{"formula": "MgVN2", "sg": "R-3m", "case": "(11-20) slab, 5.8 Å thick layer", "xc": "r²SCAN", "mean distance to the nearest neighbour [Å]": 1.911, "distance between the film's outermost nuclei [Å]": 4.540, "shortest distance between two atoms [Å]": 1.820}
{"formula": "SrSb2", "sg": "P21/m", "case": "(010) slab, 6.5 Å thick layer", "xc": "GGA-PBEsol", "mean distance to the nearest neighbour [Å]": 3.018, "distance between the film's outermost nuclei [Å]": 4.674, "shortest distance between two atoms [Å]": 2.831}
{"formula": "V", "sg": "Im-3m", "case": "(111) slab, 12.0 Å thick layer", "xc": "r²SCAN", "mean distance to the nearest neighbour [Å]": 2.422, "distance between the film's outermost nuclei [Å]": 10.52, "shortest distance between two atoms [Å]": 2.277}
{"formula": "Ta2Nb5", "sg": "I4/mmm", "case": "(110) slab, 11.6 Å thick layer", "xc": "r²SCAN", "mean distance to the nearest neighbour [Å]": 2.782, "distance between the film's outermost nuclei [Å]": 9.213, "shortest distance between two atoms [Å]": 2.751}
{"formula": "AuAg2In", "sg": "I-4m2", "case": "(100) slab, 4.2 Å thick layer", "xc": "r²SCAN", "mean distance to the nearest neighbour [Å]": 2.846, "distance between the film's outermost nuclei [Å]": 2.448, "shortest distance between two atoms [Å]": 2.816}
{"formula": "CaLaZn", "sg": "I4mm", "case": "(110) surface, 7.6 Å film", "xc": "r²SCAN", "mean distance to the nearest neighbour [Å]": 3.085, "distance between the film's outermost nuclei [Å]": 5.244, "shortest distance between two atoms [Å]": 3.040}
{"formula": "ZrSeTe", "sg": "P21/m", "case": "2D sheet, 1 ML", "xc": "r2SCAN+D3(BJ)", "mean distance to the nearest neighbour [Å]": 2.754, "height between the outermost atoms [Å]": 3.616, "lattice constant a [Å]": 3.904, "lattice constant b [Å]": 6.745}
{"formula": "Zr2VC", "sg": "P63/mmc", "case": "(11-20) surface, 6.4 Å film", "xc": "r²SCAN", "remark": "doubtful", "mean distance to the nearest neighbour [Å]": 2.268, "distance between the film's outermost nuclei [Å]": 4.970, "shortest distance between two atoms [Å]": 2.116}